With r2SCAN, we obtain for an O atom (neighbours Ga at 1.85 Å (which has 4 O), Ga at 1.89 Å (4 O), Zn at 2.03 Å (4 O); 2.53 Å from the defect) at an O vacancy (charge +2; the missing O was bonded to 1 In, 1 Ga and 1 Zn; nearest metals Zn at 2.4 Å, In at 2.5 Å, Ga at 2.7 Å, Zn at 3.0 Å and In at 3.2 Å) in low-density a-InGaZnO4 (ρ = 5.53 g/cm³) (remark: such values missed their lab check; a learned potential made the glass) a nuclear quadrupole coupling constant C_Q of ¹⁷O of 4.74 MHz and an asymmetry parameter η of the electric field gradient tensor of 0.18.